First-principles data

When BCSi₂Ti₆ [C2/m] is calculated with TM, the density of states within about 0.2 eV of the Fermi level is 0.655 states/eV per atom.
We ran PBEsol on CdPbSTe [I4̄m2] and found that its density of states within about 0.2 eV of the Fermi level is 0.107 states/eV per atom.
When the Ti-Pt compound Ti₂Pt₃ [Cmcm] (+2.4% axial strain in the [001] direction) is calculated with r2SCAN, the density of states within about 0.2 eV of the Fermi level is 0.581 states/eV per atom, the energy relative to the unstrained cell is 6.675 meV/atom and the uniaxial stress, positive in tension is 5.805 GPa.
We ran r2SCAN on Tl2RhF6 [Fm-3m] (-3% uniaxial strain along [110], other dimensions held) (remark: doubtful) and found that its density of states within about 0.2 eV of the Fermi level is 0.304 states/eV per atom.
We ran PBEsol on Ge₃NiS₄ [Pmmm] (lattice parameters set to SnGe₃S₄ values) and found that its density of states within about 0.2 eV of the Fermi level is 0.460 states/eV per atom, its spin polarisation near the Fermi level is -15.25 % and its largest spin moment on one atom is 0.971 μB.
We ran PBEsol on ordered MnAl₁.₅Ga₁.₅ [C222] and found that its density of states within about 0.2 eV of the Fermi level is 0.380 states/eV per atom, its spin polarisation near the Fermi level is 40.57 % and its largest spin moment on one atom is 1.960 μB.
When CdIr2Ga2 [P4/mbm] is calculated with r2SCAN, the density of states within about 0.2 eV of the Fermi level is 0.248 states/eV per atom.
When the Y-Ag-Cu-Pb compound YAgCuPb [F4̄3m] is calculated with WC, the density of states within about 0.2 eV of the Fermi level is 0.327 states/eV per atom, the mean Fermi velocity is 8.614 10⁵ m/s, the shear modulus (Hill average) is 22.99 GPa, the Young's modulus (Hill average) is 63.43 GPa, the elastic constant C11 is 99.32 GPa and the elastic constant C12 is 82.04 GPa.
We ran HSE06 on iron cobalt silicide (FeCo₃Si₂) [C2/m] (at 5 GPa) and found that its density of states within about 0.2 eV of the Fermi level is 0.094 states/eV per atom, its spin polarisation near the Fermi level is 100 % and its largest spin moment on one atom is 3.311 μB.
When Hf2N [I41/amd] (+1.6% uniaxial strain along [110]) is calculated with r2SCAN, the density of states within about 0.2 eV of the Fermi level is 0.414 states/eV per atom, the energy relative to the unstrained cell is 2.728 meV/atom and the uniaxial stress, positive in tension is 3.607 GPa.
When niobium oxide (Nb₅O₂) [I4/mmm] is calculated with r2SCAN+D3(BJ), the density of states within about 0.2 eV of the Fermi level is 0.582 states/eV per atom, the shear modulus (Hill average) is 74.07 GPa, the Young's modulus (Hill average) is 200.1 GPa, the elastic constant C11 is 335.8 GPa, the elastic constant C12 is 206.8 GPa and the elastic constant C13 is 131.4 GPa.
When the Rh-Co compound RhCo₃ [P6̄m2] (-0.5% axial strain in the [0001] direction) is calculated with r2SCAN+rVV10, the density of states within about 0.2 eV of the Fermi level is 0.773 states/eV per atom, the mean Fermi velocity is 3.884 10⁵ m/s, the spin polarisation near the Fermi level is -59.96 % and the largest spin moment on one atom is 1.917 μB.
When Li₃S₄Sb [I4/mmm] (at 3 GPa) is calculated with PBEsol, the density of states within about 0.2 eV of the Fermi level is 0.507 states/eV per atom.
When the Nb-Ru-Co compound Nb₂RuCo₃ [R3̄m] is calculated with LDA, the density of states within about 0.2 eV of the Fermi level is 1.507 states/eV per atom.
We ran MS0 on BeSn2ZnTe4 [C2/m] and found that its density of states within about 0.2 eV of the Fermi level is 0.287 states/eV per atom.
We ran r2SCAN on OsSn2 [I4/mcm] (+3% uniaxial strain along [100], other dimensions held) and found that its density of states within about 0.2 eV of the Fermi level is 0.797 states/eV per atom, its energy relative to the unstrained cell is 13.87 meV/atom and its uniaxial stress, positive in tension is 7.010 GPa.